We ran r2SCAN+rVV10 on a free-standing (110) film of 8 cation layers cut from polar orthorhombic (Pca21) ZrO2 (polar axis c, with 3 × (O replaced by 2 F) on each face per 37 Å² cell) (remark: not checked against measurements; it may have no barrier to the lower form; only metastable) and found that its average cation Bader charge in cation layer 7 (counted from the surface with the higher vacuum level) is 2.71 e and its average cation Bader charge in cation layer 8 (counted from the surface with the higher vacuum level) is 2.76 e.